Calculated properties

Task: estimate the r2SCAN+rVV10 result for the reaction Ge (adatom) + In (top layer) → Ge (top layer) + In (adatom) (incorporation of an adatom) on clean InN(10-10) surface (lateral cell area of 1.61 nm²) (remark: not checked against measurements; includes a rearrangement of the surface).
Answer: energy of incorporation, negative when favorable -1.02 eV

Q: What does r2SCAN+rVV10 give for the reaction Si (adatom) + Ga (top layer) → Si (top layer) + Ga (adatom) (incorporation of an adatom) on clean GaN(11-20) (1.14 nm² cell) (remark: not checked against measurements)?
A: The energy of incorporation, negative when favorable is -2.15 eV.

Task: estimate the rev-vdW-DF2//r2SCAN+rVV10 result for the reaction P (adatom) + Si (top layer) → P (top layer) + Si (adatom) (incorporation of an adatom) on clean silicon (001) 2×1 surface under an equibiaxial in-plane strain of +1.5% (lateral cell area of 2.44 nm²) (remark: not checked against measurements).
Answer: energy of incorporation, negative when favorable -0.31 eV

Task: estimate the r2SCAN+rVV10 result for the reaction Ge (adatom) + Sb (top layer) → Ge (top layer) + Sb (adatom) (incorporation of an adatom) on clean antimony-terminated silicon (001) surface, 2×1 (lateral cell area of 2.36 nm²) (remark: not checked against measurements; includes a rearrangement of the surface).
Answer: energy of incorporation, negative when favorable 0.12 eV

Task: estimate the ωB97M-V//r2SCAN+rVV10 result for the reaction Be (adatom) + Al (top layer) → Be (top layer) + Al (adatom) (incorporation of an adatom) on clean AlN(10-10) surface (lateral cell area of 1.23 nm²) (remark: not checked against measurements).
Answer: energy of incorporation, negative when favorable -0.74 eV

Q: What does rev-vdW-DF2//r2SCAN+rVV10 give for the reaction As (adatom) + Ge (top layer) → As (top layer) + Ge (adatom) (incorporation of an adatom) on clean (001) surface of germanium with 2×1 periodicity (lateral cell area of 2.56 nm²) (remark: not checked against measurements)?
A: The energy of incorporation, negative when favorable is -0.34 eV.

Task: estimate the r2SCAN+rVV10 result for the reaction Ga (adatom) + Al (top layer) → Ga (top layer) + Al (adatom) (incorporation of an adatom) on clean AlAs(110) surface (lateral cell area of 1.36 nm²) (remark: not checked against measurements; includes a rearrangement of the surface).
Answer: energy of incorporation, negative when favorable 0.67 eV

Q: What does rev-vdW-DF2//r2SCAN+rVV10 give for the reaction N (adatom) + Ge (top layer) → N (top layer) + Ge (adatom) (incorporation of an adatom) on clean (001) surface of germanium with 2×1 periodicity (lateral cell area of 2.56 nm²) (remark: not checked against measurements; includes a rearrangement of the surface)?
A: The energy of incorporation, negative when favorable is -0.08 eV.

Q: What does r2SCAN+rVV10 give for the reaction Sb (adatom) + Si (top layer) → Sb (top layer) + Si (adatom) (incorporation of an adatom) on clean Si(001)-2×1, strained by −3.0% in its plane (2.22 nm² cell) (remark: not checked against measurements)?
A: The incorporation energy (negative if favourable) is -0.33 eV.

Q: What does r2SCAN+rVV10 give for the reaction In (adatom) + Si (top layer) → In (top layer) + Si (adatom) (incorporation of an adatom) on clean Si(001)-2×1, strained by −3.0% in its plane (2.22 nm² cell) (remark: not checked against measurements; includes a rearrangement of the surface)?
A: The energy of incorporation, negative when favorable is 0.83 eV.

Task: estimate the rev-vdW-DF2//r2SCAN+rVV10 result for the reaction Bi (adatom) + Sb (top layer) → Bi (top layer) + Sb (adatom) (incorporation of an adatom) on clean antimony-terminated silicon (001) surface, 2×1 (lateral cell area of 2.36 nm²) (remark: not checked against measurements; includes a rearrangement of the surface).
Answer: energy of incorporation, negative when favorable 0.20 eV

Q: What does rev-vdW-DF2//r2SCAN+rVV10 give for the reaction Bi (adatom) + Si (top layer) → Bi (top layer) + Si (adatom) (incorporation of an adatom) on clean (001) surface of silicon with 2×1 periodicity (lateral cell area of 2.36 nm²) (remark: not checked against measurements)?
A: The energy of incorporation, negative when favorable is -0.17 eV.

Task: estimate the HSE06-D3(BJ)//r2SCAN+rVV10 result for the reaction Sn (adatom) + As (top layer) → Sn (top layer) + As (adatom) (incorporation of an adatom) on clean Si(001)-2×1, with its top layer of As (2.36 nm² cell) (remark: not checked against measurements).
Answer: energy of incorporation, negative when favorable 1.03 eV

Task: estimate the rev-vdW-DF2//r2SCAN+rVV10 result for the reaction Sn (adatom) + Si (top layer) → Sn (top layer) + Si (adatom) (incorporation of an adatom) on clean silicon (001) 2×1 surface under an equibiaxial in-plane strain of +1.5% (lateral cell area of 2.44 nm²) (remark: not checked against measurements).
Answer: energy of incorporation, negative when favorable 0.19 eV

Q: What does r2SCAN+rVV10 give for the reaction Pb (adatom) + Si (top layer) → Pb (top layer) + Si (adatom) (incorporation of an adatom) on clean silicon (001) 2×1 surface under an equibiaxial in-plane strain of −1.5% (lateral cell area of 2.29 nm²) (remark: not checked against measurements)?
A: The energy of incorporation, negative when favorable is 0.37 eV.

Q: What does r2SCAN+rVV10 give for the reaction Mg (adatom) + In (top layer) → Mg (top layer) + In (adatom) (incorporation of an adatom) on clean InN(10-10) (1.61 nm² cell) (remark: not checked against measurements)?
A: The energy of incorporation, negative when favorable is -1.18 eV.